{"compound": "Nd3ReO7(110) surface", "space_group": "Cmcm, No. 63", "system": "top layer 2 O, then O, from the bulk band edges", "method": "DFT (r2SCAN)", "remark": "4f levels left out", "ionization potential (IP) [eV]": 4.13}
{"compound": "half-Heusler NbRuSb", "space_group": "F-43m", "system": "(110) surface, ending in NbRuSb over NbRuSb, from the bulk band edges", "method": "DFT (r2SCAN)", "ionization potential (IP) [eV]": 4.36}
{"compound": "orthorhombic Ca2Si(100) surface", "system": "top layer Ca, then Ca, from the bulk band edges", "method": "DFT (r2SCAN)", "ionization potential (IP) [eV]": 2.40}
{"compound": "HfMoO4(110) surface", "space_group": "C2/m, No. 12", "system": "top layer O, then Hf, from the bulk band edges", "method": "r²SCAN+U", "ionization potential (IP) [eV]": 6.74}
{"compound": "Mg5Si2O8F2(10-2) surface", "space_group": "P21/c, No. 14", "system": "top layer Mg, then F and O, from the bulk band edges", "method": "hybrid DFT (HSE06)", "ionization potential (IP) [eV]": 6.70}
{"compound": "KInP2O7(110) surface", "space_group": "P21/c, No. 14", "system": "top layer O, then half a layer of K2O2 and K, from the bulk band edges", "method": "DFT (r2SCAN)", "ionization potential (IP) [eV]": 7.17}
{"compound": "Fe(SO4)F", "space_group": "C2/c", "system": "(11-1) surface, ending in O over S, O and 2 O, from the bulk band edges", "method": "r²SCAN+U", "ionization potential (IP) [eV]": 10.23}
{"compound": "ordered inverse spinel Mg2TiO4(001) surface", "system": "top layer half a layer of Mg, then O, from the bulk band edges", "method": "hybrid DFT (HSE06)", "ionization potential (IP) [eV]": 7.23}
{"compound": "Ba3AsN(110) surface", "space_group": "C2/m, No. 12", "system": "top layer BaAs, then 2 Ba, from the bulk band edges", "method": "hybrid DFT (HSE06)", "ionization potential (IP) [eV]": 3.02}
{"compound": "antifluorite Be2C(111) surface", "system": "top layer Be, then C, from the bulk band edges", "method": "DFT (r2SCAN)", "ionization potential (IP) [eV]": 3.40}
{"compound": "rhombohedral perovskite LaAlO3(11-20) surface", "system": "top layer 2 O, then O, from the bulk band edges", "method": "DFT (r2SCAN)", "ionization potential (IP) [eV]": 6.76}
{"compound": "In3CrF6(01-12) surface", "space_group": "R-3, No. 148", "system": "top layer In, then F, from the bulk band edges", "method": "r²SCAN+U", "ionization potential (IP) [eV]": 4.84}
{"compound": "monoclinic AlNbO4(001) surface", "space_group": "C2/m, No. 12", "system": "top layer O, then AlO, from the bulk band edges", "method": "hybrid DFT (HSE06)", "ionization potential (IP) [eV]": 7.98}
{"compound": "NiV4S8(20-1) surface", "space_group": "C2/m, No. 12", "system": "top layer Ni, then S, 2 S, S and V, from the bulk band edges", "method": "DFT (r2SCAN)", "ionization potential (IP) [eV]": 4.54}
{"compound": "Ag2MgSnS4(110) surface", "space_group": "I-4, No. 82", "system": "top layer half a layer of AgMg, then S, from the bulk band edges", "method": "DFT (r2SCAN)", "ionization potential (IP) [eV]": 6.50}
{"compound": "ordered Mg0.5Zn0.5SnAs2(110) surface", "space_group": "I-4, No. 82", "system": "top layer As, then MgSn, from the bulk band edges", "method": "r²SCAN+rVV10", "ionization potential (IP) [eV]": 5.07}
{"compound": "ordered Mg0.25Zn0.75S(110) surface", "space_group": "I-42m, No. 121", "system": "top layer MgZnS2, then Zn2S2, from the bulk band edges", "method": "hybrid DFT (HSE06)", "ionization potential (IP) [eV]": 6.70}
{"compound": "SrLaAuTe2S(130) surface", "space_group": "Cmcm, No. 63", "system": "top layer Au, then S, from the bulk band edges", "method": "hybrid DFT (HSE06)", "ionization potential (IP) [eV]": 4.63}
{"compound": "C8H11NO7(01-1) surface", "space_group": "P-1, No. 2", "system": "top layer H, then O, half a layer of H, half a layer of H, H, NHO, H2O and H3O, from the bulk band edges", "method": "r²SCAN+rVV10", "ionization potential (IP) [eV]": 4.84}
{"compound": "Bi3RuO7(001) surface", "space_group": "C2221, No. 20", "system": "top layer 2 O, then BiRu, from the bulk band edges", "method": "DFT (r2SCAN)", "ionization potential (IP) [eV]": 5.32}
{"compound": "ordered GeSe0.25S0.75(001) surface", "space_group": "Pm, No. 6", "system": "top layer Se, then Ge, from the bulk band edges", "method": "hybrid DFT (HSE06)", "ionization potential (IP) [eV]": 4.95}
{"compound": "Ca5Si2N6", "space_group": "C2/m", "system": "(11-1) surface, ending in Ca (out of CaN) over N (out of CaN) and Si, from the bulk band edges", "method": "DFT (r2SCAN)", "ionization potential (IP) [eV]": 2.93}
{"compound": "CdS(10-10) surface", "space_group": "P63mc, No. 186", "system": "top layer CdS, then CdS, from the bulk band edges", "method": "hybrid DFT (HSE06)", "ionization potential (IP) [eV]": 6.98, "lab value": "CdS (phase not stated): ionisation energy 7.26 eV (photothreshold)"}
{"compound": "Ca3Ga2Si3O12(110) surface", "space_group": "Ia-3d, No. 230", "system": "top layer half a layer of O, then Ga2O2, from the bulk band edges", "method": "DFT (r2SCAN)", "ionization potential (IP) [eV]": 8.07}
{"compound": "AgVP2Se6", "space_group": "P1", "system": "(001) surface, ending in 3 Se over P, from the bulk band edges", "method": "r²SCAN+rVV10", "ionization potential (IP) [eV]": 5.48}
{"compound": "C6H10Cu2N20(010) surface", "space_group": "P21/c, No. 14", "system": "top layer H, then NH2, from the bulk band edges", "method": "hybrid DFT (HSE06)", "ionization potential (IP) [eV]": 6.20}
{"compound": "Rb2LiLa(BO3)2(001) surface", "space_group": "P21/c, No. 14", "system": "top layer BO, then Rb, from the bulk band edges", "method": "DFT (r2SCAN)", "ionization potential (IP) [eV]": 4.71}
{"compound": "KNaTeO3·3H2O", "space_group": "P31c", "system": "(10-10) surface, ending in 2 O over H, from the bulk band edges", "method": "hybrid DFT (HSE06)", "ionization potential (IP) [eV]": 5.85}
{"compound": "Sr2Ag(AsO4)2", "space_group": "C2/m", "system": "(001) surface, ending in O over O and Sr, from the bulk band edges", "method": "DFT (r2SCAN)", "ionization potential (IP) [eV]": 6.12}
{"compound": "PtB2S4O16(-111) surface", "space_group": "P-1, No. 2", "system": "top layer O (out of BO), then O, B (out of BO) and 4 O, from the bulk band edges", "method": "hybrid DFT (HSE06)", "ionization potential (IP) [eV]": 8.39}
{"compound": "Y2(SO4)3(10-14) surface", "space_group": "R-3c, No. 167", "system": "top layer YO2, then O, from the bulk band edges", "method": "hybrid DFT (HSE06)", "ionization potential (IP) [eV]": 8.51}
{"compound": "LuV2O6(100) surface", "space_group": "P-1, No. 2", "system": "top layer O, then O and V, from the bulk band edges", "method": "hybrid DFT (HSE06)", "ionization potential (IP) [eV]": 7.66}